Mn$_{4}$C$_{2}$PSe [#187] | r2SCAN+rVV10 (remark: doubtful: it includes the strain energy of another functional's geometry) | formation enthalpy: -0.17 eV per atom
CaCu3O4 [Cmmm], -1.5% uniaxial strain along [010] | MACE-MPA-0 (machine-learned potential) | total energy per atom referenced to zero strain: 2.395 meV atom⁻¹ | uniaxial stress σ (positive in tension): -4.152 GPa
CdHg$_{2}$Zn$_{2}$S$_{5}$ [#160], under 2 GPa pressure | r²SCAN | average electron effective mass: 0.12 m_e
MoSe2 [P-6m2], at 1.5 GPa | r2SCAN+D3(BJ) | directionally averaged hole effective mass (harmonic mean): 1.173 m_e | optical transition energy (median): 3.915 eV; vs lab value: MoSe2 (phase not stated): hole mass 0.67 m_e (monolayer, spin-resolved, lighter of two spin-split valence bands)
SnSiO$_{3}$ [#160] | GGA-PBEsol | directionally averaged hole effective mass (harmonic mean): 0.381 m_e | highest phonon frequency at q = 0 for the cell used in the calculation: 781.2 1/cm
Ag$_{5}$SbO$_{4}$Se [#129] | MACE-MPA-0 (machine-learned potential) | Hill-averaged shear modulus G$_{H}$: 9.22 GPa | Young's modulus (Voigt–Reuss–Hill average): 25.85 GPa | single-crystal elastic constant C11: 59.93 GPa | single-crystal elastic constant C12: 36.33 GPa | single-crystal elastic constant C13: 35.70 GPa | single-crystal elastic constant C33: 60.62 GPa
C$_{7}$H$_{5}$P [#7], using the C$_{7}$H$_{5}$As cell parameters | HSE06+D3 | mean nearest-neighbour (NN) spacing: 1.164 Å | ⟨d$_{NN}$⟩ (P site, 2-fold coordination): 1.719 Å
LiGeBiSe$_{3}$ [#156] | GGA-PBEsol | θ$_{D}$^el: 235.2 K
RbInI$_{4}$O$_{12}$ [#5], -0.5% (001) biaxial strain | HSE | computed E$_{g}$ (direct): 4.598 eV
Sn3Pb5O8 [Cm] | HSE | computed E$_{g}$ (direct): 2.520 eV
NiCu5 [Cmmm], at 2.5 GPa | LDA | electronic DOS in a window of about ±0.2 eV centered on the Fermi energy: 0.369 states/eV per atom
W$_{2}$NiAl$_{3}$ [#166] | SevenNet-0 (machine-learned potential) | Hill-averaged shear modulus G$_{H}$: 75.26 GPa | Young's modulus (Voigt–Reuss–Hill average): 199.8 GPa | single-crystal elastic constant C11: 311.8 GPa | single-crystal elastic constant C12: 162.7 GPa | single-crystal elastic constant C13: 126.1 GPa | single-crystal elastic constant C33: 290.1 GPa
Sc3CoPt2 [P4/mmm] | LDA (VWN) | electronic DOS in a window of about ±0.2 eV centered on the Fermi energy: 0.631 states/eV per atom | spin polarization near the Fermi level: -4.65 % | largest on-site spin moment: 0.372 μ_B
SiGe [P-6m2], +1.5% biaxial strain in the (10-10) plane, other dimensions held | TASK | computed E$_{g}$ (direct): 1.324 eV
BaV$_{2}$SnO$_{6}$ [#123] | r2SCAN+rVV10 (remark: doubtful: it includes the strain energy of another functional's geometry) | formation enthalpy: -2.57 eV per atom
titanium nitride bromide [#166], (0001)-plane biaxial strain: +1.5%, cell clamped out of plane | HSE06+D3(BJ) | computed E$_{g}$ (direct): 2.388 eV